Computed values

Ni5Al6 intermetallic (Immm), +2% biaxial strain in the (001) plane
functional: LDA
D(E) averaged from about 0.4 eV below to about 0.4 eV above EF: 0.401 states/eV per atom

NbMo2O6 (niobium molybdenum oxide) (P42/mnm), -3% biaxial strain in the (100) plane
functional: r²SCAN
lattice constant c: 8.283 Å
density: 6.336 g/cc
mean distance to the closest neighbouring atom: 1.976 Å
smallest first-neighbour distance of oxygen: 1.941 Å
longest O bond length in the first coordination shell: 2.088 Å
(100) out-of-plane strain: 3.374 %

RuCuP (ruthenium copper phosphide) (F-43m)
functional: WC
D(E) averaged from about 0.2 eV below to about 0.2 eV above EF: 0.496 states/eV per atom
mean carrier speed at the Fermi energy: 6.084 10⁵ m/s

Cu2GeTe3 (copper germanium telluride) (Cm), Cm order
functional: MS1
remark: doubtful: it includes the strain energy of another functional's geometry
formation energy: 0.0 eV/atom
experiment: Cu2GeTe3 (phase not stated): formation enthalpy = -92 kJ/mol (298 K, EMF)

Ba5Ga5Ge (barium gallium germanide) (P-6m2)
functional: PET-OMAD-S (machine-learned potential)
formation energy: -0.5 eV/atom

Cu2CdGeTe4 (I-4)
functional: HSE06
calculated direct band gap: 0.553 eV
hole effective mass (harmonic mean over directions): 0.151 m_0

Rb2SrCdP2 (rubidium strontium cadmium phosphide) (P-4m2)
functional: r²SCAN
formation energy: -0.7 eV/atom

Nb2AlC MAX phase (P63/mmc), +3.6% shear strain between [1-100] and [11-20]
functional: r²SCAN
D(E) averaged from about 0.2 eV below to about 0.2 eV above EF: 0.368 states/eV per atom
energy relative to the unstrained structure: 6.488 meV/atom
σ_shear: 3.736 GPa